DFT results

HfO2 (Pca21), Si on Hf's site next to Si on Hf's site, in its lowest form at each charge by HSE06 (remark: its two charges lie on unlike sites or axes; not checked against measurements) → transition level above valence band (0/-2) 4.52 eV, pressure coefficient of the transition level's height above the valence band (0/-2) 58 meV/GPa, pressure coefficient of the transition level's depth below the conduction band (0/-2) -49 meV/GPa